Relaxed structures from a DFT study of these cases:
- a Si vacancy with added H near the interface of Si3N4 on Si(001)
- a Si vacancy near the interface of Si3N4 on Si(001)

They can include metastable forms and reference structures, such as a clean host or a free molecule. Learned potentials proposed many of the starting structures, and made any amorphous part.

A periodic cell (H19N72Si162, charge -1), relaxed in HSE06:
253
Lattice="11.5491 0 0 0 11.5491 0 0.5542 0.4135 28.1478" pbc="T T T"
N 6.831 3.544 0.036
Si 6.549 8.953 0.011
N 11.379 5.044 0.119
N 6.529 10.638 0.118
H 0.024 6.027 0.262
N 4.01 3.996 0.442
N 4.128 0.246 0.549
Si 9.692 0.453 0.802
Si 9.736 8.476 0.907
Si 9.897 4.552 0.987
Si 2.461 3.502 1.134
Si 5.603 3.817 1.208
Si 2.523 11.544 1.217
Si 2.814 7.718 1.366
Si 5.609 11.414 1.396
Si 5.215 7.83 1.556
Si 9.945 2.352 2.234
Si 2.109 5.658 2.381
Si 9.761 6.381 2.386
Si 5.871 5.799 2.534
Si 9.639 10.174 2.476
Si 5.959 1.913 2.572
Si 2.159 9.647 2.581
Si 2.251 1.821 2.693
Si 5.702 9.677 2.931
Si 8.008 2.124 3.74
Si 0.161 6.012 3.742
Si 0.185 2.113 3.809
Si 7.868 6.012 3.801
Si 0.093 9.84 3.792
Si 3.955 5.738 3.919
Si 7.823 9.804 3.954
Si 4.122 1.897 4.065
Si 3.832 9.704 4.235
Si 0.155 0.178 5.225
Si 7.886 0.219 5.247
Si 7.917 4.027 5.157
Si 0.162 4.053 5.163
Si 0.152 7.879 5.186
Si 4.032 3.881 5.331
Si 3.936 7.664 5.345
Si 7.838 7.845 5.273
Si 3.992 0.085 5.514
Si 9.798 0.113 6.641
Si 2.054 3.96 6.613
Si 6.001 3.959 6.603
Si 9.807 3.973 6.586
Si 5.916 7.775 6.64
Si 9.79 7.791 6.607
Si 2.006 0.137 6.727
Si 6.001 0.121 6.714
Si 2.013 7.781 6.658
Si 2.039 2.074 8.045
Si 5.964 2.069 8.034
Si 9.796 2.052 8.007
Si 2.048 5.859 8.012
Si 5.949 5.854 8.005
Si 9.793 5.866 8.004
Si 2.062 9.698 8.023
Si 5.954 9.689 8.019
Si 9.791 9.7 8.009
Si 4.005 2.047 9.376
Si 7.872 2.029 9.408
Si 11.699 2.043 9.428
Si 7.854 5.832 9.381
Si 11.708 5.837 9.399
Si 4 5.863 9.354
Si 4.01 9.682 9.37
Si 7.859 9.651 9.398
Si 11.712 9.655 9.406
Si 4.006 11.617 10.695
Si 7.822 11.607 10.723
Si 11.734 11.607 10.717
Si 7.868 3.942 10.81
Si 4.003 3.967 10.758
Si 11.735 3.958 10.815
Si 7.837 7.716 10.785
Si 11.727 7.723 10.808
Si 4.005 7.75 10.773
Si 9.781 11.585 12.008
Si 9.768 7.684 12.129
Si 2.119 11.583 12.092
Si 5.882 11.563 12.112
Si 5.899 3.911 12.156
Si 2.13 3.958 12.194
Si 9.816 3.975 12.164
Si 2.115 7.715 12.207
Si 5.906 7.696 12.186
Si 9.82 1.954 13.339
Si 2.152 1.96 13.445
Si 9.74 9.663 13.351
Si 5.816 1.942 13.465
Si 5.864 9.635 13.527
Si 2.067 9.682 13.51
Si 5.918 5.774 13.627
Si 9.848 5.849 13.642
Si 2.18 5.82 13.694
Si 7.853 1.92 14.581
Si 11.742 1.928 14.687
Si 11.597 9.645 14.732
Si 7.878 9.645 14.758
Si 3.948 1.891 14.99
Si 7.869 5.754 14.973
Si 3.949 9.586 14.968
Si 11.797 5.919 15.066
Si 4.103 5.732 15.199
Si 7.832 11.646 15.996
Si 11.571 11.589 16.047
Si 7.879 3.649 16.116
Si 11.717 3.763 16.11
Si 7.976 7.774 16.201
Si 0.376 7.978 16.425
Si 3.894 11.475 16.369
Si 4.28 7.773 16.511
Si 4.002 3.667 16.604
Si 9.815 3.116 17.331
N 1.544 8.987 17.272
H 9.727 9.715 17.27
Si 9.68 0.619 17.35
Si 9.864 8.218 17.441
Si 1.746 10.73 17.375
Si 6.022 11.592 17.48
Si 6.25 8.406 17.601
Si 6.171 3.143 17.675
Si 1.811 3.43 17.749
H 0.998 6.912 17.824
N 3.607 7.514 18.104
N 6.285 10.048 18.251
H 2.348 1.231 18.375
N 6.276 1.49 18.502
N 1.662 1.926 18.641
Si 2.009 7.897 18.62
N 9.796 4.045 18.878
N 6.65 4.285 18.944
N 1.291 4.652 18.888
N 6.132 7.341 18.973
H 7.03 10.095 18.956
N 4.083 5.173 19.384
Si 4.553 6.856 19.384
H 6.96 7.004 19.438
Si 9.997 11.16 19.488
Si 8.223 4.089 19.671
Si 11.331 4.386 19.738
Si 9.871 8.736 19.717
N 11.206 9.886 19.697
Si 1.313 10.421 19.682
N 2.395 9.179 19.911
Si 0.762 1.523 20.092
Si 2.442 5.253 20.057
N 1.822 6.848 20.135
N 10.671 0.954 20.244
Si 6.417 1.734 20.238
Si 5.361 4.336 20.175
N 8.782 10.113 20.161
H 10.014 1.722 20.33
N 7.831 2.655 20.639
N 5.101 2.76 20.704
N 0.43 3.067 20.656
N 1.588 11.715 20.836
N 9.197 7.804 21.027
H 6.098 8.794 21.018
H 3.894 10.271 20.963
N 8.371 5.096 21.086
N 4.209 7.289 21.104
Si 2.64 8.007 21.12
N 10.964 5.228 21.255
N 6.007 0.659 21.551
Si 8.307 9.279 21.617
N 2.895 4.705 21.705
N 5.703 5.158 21.666
H 6.5 5.777 21.675
Si 9.562 6.218 21.694
N 6.587 9.328 21.733
N 3.973 10.578 21.936
Si 8.278 3.646 22.001
Si 11.212 3.631 22.032
Si 4.216 5.868 22.145
Si 4.885 1.89 22.169
Si 2.646 11.681 22.216
N 3.161 1.779 22.328
Si 5.683 10.681 22.303
N 9.774 2.885 22.396
H 11.426 8.845 22.375
Si 2.463 3.329 22.718
N 2.279 8.307 22.75
H 10.98 11.672 22.795
N 11.211 8.017 22.916
N 0.803 3.191 23.187
N 8.926 9.599 23.244
N 9.259 6.454 23.436
N 7.958 3.856 23.715
Si 1.095 7.559 23.693
N 5.42 2.096 23.83
Si 9.777 8.129 23.801
N 2.079 11.02 23.755
N 10.858 11.599 23.804
N 8.214 1.017 23.884
Si 9.101 2.487 23.907
N 4.178 6.101 23.877
N 1.357 5.94 24.029
N 6.052 10.897 24.011
Si 2.635 9.392 24.059
H 4.357 7.984 24.182
Si 9.204 11.14 24.183
N 3.082 3.674 24.274
Si 6.575 0.952 24.458
Si 8.358 5.365 24.487
H 0.573 5.474 24.474
N 4.236 8.928 24.543
Si 2.799 5.332 24.708
Si 0.778 11.648 24.744
Si 11.991 2.864 24.803
N 7.013 6.342 24.887
Si 4.414 2.883 25.027
Si 5.441 5.736 24.982
N 10.289 2.601 25.055
N 1.383 8.575 25.08
Si 5.49 9.826 25.235
N 1.27 1.591 25.515
N 10.102 8.46 25.506
N 5.181 4.23 25.752
N 11.936 4.205 25.868
N 8.791 10.88 25.858
N 9.082 4.927 26.024
Si 11.685 9.103 26.138
N 11.899 10.785 26.105
N 6.556 1.053 26.204
Si 10.309 3.798 26.241
N 3.897 1.806 26.288
N 6.965 8.873 26.273
Si 8.816 9.261 26.328
Si 6.743 7.114 26.439
N 2.779 5.416 26.463
N 5.15 6.599 26.546
N 4.708 10.624 26.49
Si 2.281 1.781 26.925
H 3.943 10.116 26.907
Si 7.974 0.411 27.041
Si 5 0.683 26.971
Si 4.406 5.134 27.046
Si 1.397 4.642 27.146
H 10.287 3.284 27.615
Si 8.544 5.103 27.687
N 7.742 6.601 27.7
Si 11.984 11.1 27.788
N 9.007 1.338 27.925
N 2.039 3.244 27.921
N 11.608 9.268 27.937
N 8.839 9.008 28.033
N 2.011 11.937 27.976
H 7.733 2.994 28.135
H 8.352 7.327 28.064
H 2.978 8.288 28.085

A periodic cell (H19N72Si162, charge -2, net moment 1 μB), relaxed in HSE06:
253
Lattice="11.5491 0 0 0 11.5491 0 0.5542 0.4135 28.1478" pbc="T T T"
N 6.873 3.536 0.035
Si 6.553 8.944 0.017
N 11.413 5.012 0.122
N 6.545 10.63 0.114
H 0.104 5.982 0.28
N 4.046 3.938 0.467
N 4.153 0.223 0.569
Si 9.706 0.454 0.792
Si 9.714 8.478 0.95
Si 9.919 4.561 0.983
Si 2.492 3.457 1.144
Si 5.647 3.8 1.212
Si 2.547 11.516 1.23
Si 2.829 7.718 1.347
Si 5.641 11.407 1.403
Si 5.221 7.831 1.551
Si 9.964 2.364 2.213
Si 2.137 5.654 2.351
Si 9.778 6.396 2.374
Si 5.894 5.805 2.512
Si 9.64 10.203 2.479
Si 5.994 1.911 2.571
Si 2.178 9.637 2.581
Si 2.274 1.8 2.703
Si 5.724 9.677 2.928
Si 8.039 2.153 3.724
Si 0.194 6.051 3.703
Si 0.205 2.142 3.783
Si 7.884 6.047 3.774
Si 0.111 9.877 3.766
Si 3.977 5.767 3.893
Si 7.835 9.844 3.951
Si 4.152 1.924 4.056
Si 3.852 9.732 4.225
Si 0.194 4.1 5.109
Si 7.941 4.071 5.118
Si 0.183 7.921 5.144
Si 0.176 0.218 5.193
Si 7.905 0.263 5.227
Si 7.865 7.882 5.244
Si 4.059 3.92 5.306
Si 3.963 7.696 5.322
Si 4.017 0.118 5.498
Si 9.844 4.045 6.516
Si 9.823 0.17 6.602
Si 2.075 4.022 6.568
Si 6.034 4.021 6.565
Si 2.036 7.84 6.62
Si 5.945 7.833 6.605
Si 9.825 7.852 6.554
Si 2.024 0.195 6.692
Si 6.026 0.178 6.688
Si 9.831 2.138 7.92
Si 9.837 5.937 7.931
Si 2.054 2.144 7.994
Si 5.995 2.136 7.987
Si 2.071 5.922 7.967
Si 5.987 5.922 7.963
Si 2.083 9.761 7.983
Si 5.987 9.75 7.981
Si 9.823 9.76 7.955
Si 4.027 2.142 9.304
Si 7.931 2.134 9.321
Si 4.029 5.946 9.293
Si 7.917 5.932 9.305
Si 11.728 5.922 9.347
Si 7.902 9.731 9.344
Si 4.036 9.768 9.316
Si 11.703 2.136 9.359
Si 11.731 9.736 9.361
Si 4.037 0.175 10.612
Si 7.915 0.171 10.617
Si 11.737 0.163 10.643
Si 4.024 4.058 10.69
Si 7.908 4.052 10.71
Si 4.038 7.836 10.706
Si 7.902 7.802 10.727
Si 11.737 4.047 10.751
Si 11.747 7.809 10.758
Si 5.976 0.203 11.939
Si 2.124 0.194 11.978
Si 5.95 4.057 12.044
Si 9.822 11.661 11.99
Si 9.815 4.05 12.097
Si 2.134 4.058 12.104
Si 2.142 7.829 12.131
Si 5.959 7.798 12.087
Si 9.812 7.79 12.115
Si 9.844 2.045 13.299
Si 5.9 2.109 13.331
Si 6.025 9.826 13.266
Si 2.181 2.091 13.377
Si 2.128 9.846 13.356
Si 9.848 9.756 13.392
Si 2.162 5.918 13.595
Si 5.901 5.887 13.553
Si 9.804 5.911 13.576
Si 7.879 1.994 14.546
Si 11.769 2.015 14.633
Si 4.124 10.028 14.573
Si 7.897 9.741 14.696
Si 4.056 2.101 14.82
Si 11.768 9.832 14.758
Si 7.825 5.825 14.926
Si 11.758 5.931 14.949
Si 4.049 5.867 15.109
Si 4.144 8.173 15.923
Si 7.889 11.714 15.973
Si 7.866 3.718 16.094
Si 11.711 3.831 16.079
Si 11.779 11.769 16.109
Si 7.789 7.854 16.152
Si 11.86 7.965 16.215
Si 3.923 11.753 16.153
Si 3.945 3.742 16.576
H 9.648 9.807 17.101
Si 9.765 0.692 17.281
Si 9.812 3.152 17.286
Si 9.771 8.317 17.292
Si 5.986 11.682 17.339
Si 5.896 8.505 17.448
Si 2.39 8.571 17.368
Si 6.136 3.188 17.636
H 2.32 10.909 17.74
Si 1.703 3.281 17.77
N 6.083 10.108 18.14
N 2.204 10.048 18.278
N 6.257 1.529 18.45
N 1.339 1.791 18.465
N 2.748 7.346 18.55
N 5.634 7.348 18.727
H 6.347 6.626 18.77
H 6.846 10.084 18.823
N 9.796 3.994 18.883
N 6.631 4.314 18.941
H 11.56 7.211 18.922
N 1.292 4.602 18.951
Si 4.162 6.801 19.402
N 11.156 9.914 19.435
Si 9.964 11.189 19.419
N 4 5.075 19.459
Si 1.343 7.311 19.551
Si 9.856 8.741 19.6
Si 8.214 4.059 19.661
Si 1.289 10.154 19.745
Si 11.324 4.251 19.774
Si 0.748 1.422 19.993
N 8.774 10.089 20.109
Si 6.399 1.687 20.199
Si 5.357 4.285 20.186
N 10.66 0.858 20.34
Si 2.434 4.893 20.267
H 10.03 1.624 20.546
N 7.801 2.629 20.628
N 1.619 8.728 20.553
N 5.089 2.695 20.703
N 0.489 2.961 20.716
N 1.621 11.559 20.746
N 1.734 6.336 20.855
H 3.99 10.223 20.88
N 9.309 7.784 20.983
H 6.144 8.687 21.023
N 8.367 5.063 21.075
N 4.153 7.163 21.183
N 10.922 5.094 21.287
N 5.988 0.573 21.513
Si 2.576 7.728 21.521
H 6.5 5.775 21.595
Si 8.363 9.238 21.572
N 5.768 5.083 21.671
Si 9.572 6.165 21.666
N 6.634 9.243 21.721
N 3.072 4.375 21.823
N 3.985 10.404 21.884
Si 8.275 3.61 21.99
Si 11.228 3.526 22.068
Si 4.87 1.795 22.151
Si 4.266 5.692 22.196
Si 2.633 11.487 22.177
Si 5.698 10.584 22.276
N 3.159 1.579 22.378
N 9.761 2.809 22.396
H 11.597 8.675 22.385
Si 2.48 3.109 22.831
H 11.001 11.63 22.796
N 11.311 7.975 23.058
N 2.416 8.081 23.115
N 0.801 3.073 23.247
N 8.966 9.562 23.219
N 9.255 6.445 23.406
N 7.973 3.829 23.714
N 5.43 2.032 23.818
Si 9.811 8.103 23.801
N 2.079 10.854 23.781
N 10.879 11.561 23.806
N 8.214 0.959 23.869
Si 9.088 2.437 23.906
N 4.208 5.943 23.913
Si 1.109 7.438 23.931
N 6.052 10.823 23.997
N 1.354 5.8 24.126
H 4.412 7.938 24.244
Si 9.224 11.095 24.167
Si 2.656 9.271 24.29
Si 6.578 0.883 24.436
N 3.067 3.522 24.38
H 0.591 5.285 24.547
Si 8.38 5.347 24.467
Si 2.824 5.196 24.746
N 4.285 8.838 24.695
Si 0.792 11.552 24.752
Si 11.97 2.752 24.855
N 7.025 6.302 24.895
Si 5.478 5.639 25.013
N 10.259 2.533 25.081
Si 4.455 2.791 25.061
N 1.402 8.453 25.318
Si 5.55 9.778 25.275
N 1.281 1.49 25.542
N 10.092 8.408 25.536
N 5.224 4.137 25.789
N 8.8 10.839 25.848
N 11.934 4.082 25.932
N 9.111 4.919 26.008
N 11.879 10.728 26.13
N 6.57 1.005 26.186
Si 11.654 9.053 26.235
N 3.921 1.724 26.313
Si 10.288 3.743 26.253
N 6.977 8.838 26.283
Si 8.816 9.228 26.339
Si 6.754 7.072 26.443
N 2.81 5.328 26.495
N 4.756 10.574 26.528
N 5.181 6.514 26.57
Si 2.305 1.714 26.936
Si 5.036 0.63 26.996
H 4.017 10.043 26.965
Si 7.994 11.932 27.023
Si 4.437 5.054 27.068
Si 1.419 4.566 27.172
H 10.196 3.263 27.634
Si 8.581 5.099 27.676
N 7.77 6.589 27.7
Si 11.989 11.081 27.806
N 9.02 1.315 27.908
N 2.067 3.175 27.947
N 11.593 9.262 28.006
N 2.03 11.881 27.995
H 7.768 2.984 28.124
H 8.372 7.323 28.062
H 2.998 8.313 28.067
N 8.838 8.999 28.05

A periodic cell (H19N72Si162, charge -2, net moment 1 μB), relaxed in HSE06:
253
Lattice="11.5491 0 0 0 11.5491 0 0.5542 0.4135 28.1478" pbc="T T T"
N 6.866 3.529 0.032
Si 6.55 8.936 0.014
N 11.409 5 0.105
N 6.539 10.623 0.106
H 0.103 5.968 0.265
N 4.042 3.936 0.458
N 4.151 0.214 0.561
Si 9.703 0.447 0.787
Si 9.713 8.471 0.946
Si 9.92 4.55 0.978
Si 2.488 3.455 1.138
Si 5.642 3.799 1.211
Si 2.545 11.514 1.227
Si 2.829 7.719 1.355
Si 5.64 11.404 1.399
Si 5.222 7.829 1.556
Si 9.962 2.359 2.214
Si 2.138 5.655 2.357
Si 9.78 6.389 2.37
Si 5.895 5.803 2.516
Si 9.641 10.198 2.476
Si 5.991 1.911 2.572
Si 2.181 9.641 2.589
Si 2.274 1.801 2.701
Si 5.727 9.678 2.929
Si 8.037 2.158 3.728
Si 0.194 6.055 3.707
Si 0.205 2.147 3.785
Si 7.887 6.05 3.78
Si 0.111 9.881 3.771
Si 3.98 5.772 3.902
Si 7.838 9.848 3.956
Si 4.151 1.931 4.06
Si 3.858 9.737 4.233
Si 0.196 4.106 5.116
Si 7.944 4.077 5.128
Si 0.177 0.225 5.199
Si 7.907 0.269 5.234
Si 0.184 7.926 5.152
Si 4.064 3.927 5.318
Si 3.969 7.702 5.337
Si 7.868 7.887 5.253
Si 4.02 0.126 5.505
Si 9.848 4.057 6.529
Si 9.826 0.181 6.611
Si 2.077 4.033 6.579
Si 6.041 4.034 6.583
Si 2.038 7.849 6.631
Si 5.952 7.839 6.626
Si 9.829 7.862 6.567
Si 2.026 0.206 6.699
Si 6.029 0.191 6.699
Si 9.837 2.15 7.933
Si 6.003 2.148 8.005
Si 2.058 2.155 8.004
Si 2.074 5.934 7.983
Si 5.999 5.931 7.995
Si 9.843 5.95 7.95
Si 2.083 9.775 7.993
Si 5.992 9.766 7.997
Si 9.828 9.774 7.968
Si 7.942 2.146 9.341
Si 4.029 2.157 9.317
Si 7.935 5.95 9.343
Si 4.029 5.963 9.316
Si 4.036 9.787 9.328
Si 11.709 2.149 9.374
Si 0.184 5.941 9.37
Si 0.186 9.757 9.378
Si 7.91 9.752 9.361
Si 4.034 0.195 10.63
Si 7.937 0.188 10.645
Si 11.743 0.182 10.667
Si 4.02 4.07 10.709
Si 7.933 4.058 10.744
Si 4.031 7.862 10.724
Si 11.742 4.06 10.769
Si 7.918 7.835 10.758
Si 11.751 7.834 10.78
Si 5.983 0.219 11.942
Si 2.126 0.212 12.008
Si 5.955 4.075 12.05
Si 9.841 11.673 12.034
Si 9.844 4.046 12.148
Si 2.129 4.07 12.134
Si 5.957 7.827 12.096
Si 2.139 7.877 12.163
Si 9.831 7.853 12.158
Si 5.914 2.124 13.329
Si 6.035 9.853 13.283
Si 9.891 2.037 13.375
Si 2.166 2.104 13.419
Si 2.1 9.887 13.415
Si 9.944 9.805 13.482
Si 5.894 5.909 13.551
Si 9.803 5.949 13.576
Si 2.152 5.951 13.6
Si 7.884 2.012 14.555
Si 4.124 10.055 14.581
Si 7.928 9.761 14.687
Si 11.801 2.022 14.765
Si 4.071 2.106 14.814
Si 7.816 5.857 14.917
Si 11.747 6.036 14.947
Si 11.831 10.091 14.939
Si 4.04 5.888 15.107
Si 4.146 8.19 15.92
Si 11.644 3.939 16.048
Si 7.903 11.724 15.968
Si 7.832 3.753 16.082
Si 7.784 7.88 16.145
Si 11.854 8.072 16.199
Si 3.928 11.78 16.174
Si 0.462 0.579 16.65
Si 3.941 3.741 16.561
H 9.594 9.828 17.15
Si 9.722 0.743 17.316
Si 9.765 3.195 17.279
Si 9.761 8.334 17.286
Si 6 11.689 17.331
Si 5.893 8.518 17.445
Si 2.382 8.552 17.355
Si 6.125 3.195 17.636
Si 1.646 3.313 17.674
H 2.497 10.87 17.783
N 6.081 10.119 18.143
N 1.059 1.714 18.239
N 2.233 10.022 18.29
N 6.254 1.539 18.444
N 2.735 7.319 18.534
N 5.628 7.356 18.723
H 6.347 6.641 18.772
H 6.846 10.088 18.824
N 9.778 4.029 18.875
N 6.627 4.319 18.942
N 1.304 4.529 18.946
H 11.545 7.165 18.893
N 4.005 5.067 19.443
Si 4.157 6.795 19.386
N 11.132 9.908 19.41
Si 9.9 11.159 19.398
Si 1.325 7.296 19.524
Si 9.843 8.711 19.593
Si 8.205 4.064 19.662
Si 1.269 10.131 19.716
Si 11.307 4.236 19.751
Si 0.644 1.36 19.93
N 8.746 10.042 20.104
Si 6.4 1.684 20.187
Si 5.358 4.283 20.183
Si 2.446 4.883 20.245
N 10.596 0.805 20.356
N 1.579 8.708 20.54
H 9.97 1.578 20.553
N 7.802 2.623 20.617
N 0.463 2.899 20.643
N 5.091 2.691 20.697
N 1.612 11.571 20.672
N 1.718 6.313 20.823
H 3.989 10.216 20.839
N 9.311 7.754 20.984
H 6.132 8.679 21.003
N 8.37 5.048 21.086
N 4.133 7.154 21.166
N 10.931 5.048 21.275
N 5.988 0.562 21.498
Si 2.552 7.708 21.497
H 6.5 5.769 21.598
Si 8.348 9.203 21.572
N 5.761 5.083 21.666
Si 9.585 6.139 21.671
N 6.616 9.219 21.718
N 3.068 4.365 21.805
N 3.971 10.402 21.843
Si 11.232 3.469 22.028
Si 8.281 3.588 21.986
Si 4.874 1.783 22.14
Si 2.621 11.486 22.134
Si 4.258 5.69 22.186
Si 5.686 10.572 22.259
N 3.16 1.569 22.351
N 9.763 2.774 22.383
H 11.585 8.66 22.378
Si 2.488 3.096 22.815
H 10.985 11.605 22.784
N 11.302 7.954 23.045
N 2.404 8.068 23.091
N 0.806 3.037 23.21
N 8.954 9.535 23.216
N 9.265 6.417 23.41
N 7.982 3.803 23.707
N 2.062 10.845 23.737
N 5.426 2.021 23.806
Si 9.807 8.082 23.8
N 10.868 11.539 23.795
N 8.21 0.939 23.86
Si 9.093 2.411 23.898
N 4.203 5.935 23.903
Si 1.103 7.425 23.918
N 6.04 10.813 23.98
N 1.353 5.786 24.108
H 4.4 7.929 24.227
Si 9.215 11.072 24.161
Si 2.645 9.265 24.259
Si 6.573 0.869 24.425
N 3.065 3.511 24.364
H 0.588 5.272 24.527
Si 8.382 5.322 24.466
Si 2.821 5.185 24.735
N 4.275 8.835 24.668
Si 0.787 11.541 24.734
Si 11.977 2.74 24.83
N 7.027 6.281 24.886
Si 5.476 5.629 25.001
N 10.269 2.516 25.065
Si 4.452 2.78 25.052
N 1.397 8.448 25.297
Si 5.541 9.767 25.261
N 1.287 1.478 25.521
N 10.091 8.397 25.53
N 5.219 4.127 25.776
N 8.797 10.825 25.842
N 11.94 4.07 25.907
N 9.111 4.891 26.005
N 11.886 10.72 26.117
N 6.567 0.99 26.174
Si 10.297 3.722 26.243
Si 11.652 9.045 26.224
N 3.92 1.713 26.303
N 6.973 8.826 26.272
Si 8.812 9.214 26.335
Si 6.755 7.06 26.433
N 2.808 5.319 26.482
N 4.749 10.562 26.515
N 5.179 6.505 26.555
Si 2.303 1.703 26.926
Si 5.034 0.617 26.988
H 4.015 10.029 26.958
Si 7.991 11.922 27.017
Si 4.434 5.047 27.058
Si 1.417 4.555 27.157
H 10.226 3.248 27.627
Si 8.581 5.083 27.672
N 7.774 6.576 27.686
Si 11.987 11.075 27.796
N 9.018 1.306 27.898
N 2.067 3.167 27.934
N 8.834 8.989 28.045
N 11.588 9.257 27.995
N 2.029 11.875 27.988
H 7.758 2.975 28.124
H 8.368 7.311 28.057
H 2.998 8.316 28.075
